We ran RPBE on Σ5 (210)[001] symmetric tilt grain boundary of Cu3Au-type Al3Sc with substitutional Ti on Al sites (0.89 at/nm² of solute) (remark: not checked against measurements) and found that its segregation energy from the same sort of site in bulk Al3Sc (negative if bound) (most stable site) is -0.47 eV.